First-principles data

Zr3Co2 in #12 was studied in DFT (r2SCAN), where its states at the Fermi level per eV per atom of its element (Zr 4d) equals 0.71 and its states at the Fermi level per eV per atom of its element (Co 3d) equals 0.42.

La4InBiO in Cmcm was studied in r²SCAN+rVV10, where its quadrupole coupling size (Bi) equals 110 MHz, its highest NQR line (Bi) equals 17.1 MHz, its field gradient Vzz (O) equals -0.17 ×10²¹ V/m², its field gradient's asymmetry (O) equals 0.65, its quadrupole coupling size (O) equals 0.104 MHz and its highest NQR line (O) equals 0.029 MHz.

NbRuAu in #63 was studied in DFT (r2SCAN), where its electrons per atom (filled shells, Nb 4d) equals 4.1, its band centre from the Fermi level (filled shells, Nb 4d) equals -2.93 eV, its electrons per atom (filled shells, Ru 4d) equals 7.3, its band centre from the Fermi level (filled shells, Ru 4d) equals -2.83 eV, its electrons per atom (filled shells, Au 5d) equals 9.6 and its band centre from the Fermi level (filled shells, Au 5d) equals -5.13 eV.

Within DFT (r2SCAN), TaCoRhGa in #216 is found to have a nearest neighbours (Co–Ga) of 2.64 Å, a nearest neighbours (Ta–Co) of 2.64 Å and a nearest neighbours (Ta–Rh) of 2.64 Å.